Calculated properties

Q: What does r²SCAN on HSE06 geometries give for interstitial W in monoclinic HfO2 [P21/c] (charge +1, spin 1/2, about C1 symmetry, nucleus: O with 4 Hf at 2.15 to 2.42 Å and 1 W at 2.20 Å, 2.2 Å from the atom with the most spin)?
A: The ¹⁷O quadrupolar coupling constant C_Q is -2.33 MHz and the integrated spin magnetization in the atom's Voronoi volume is 0.030 electrons.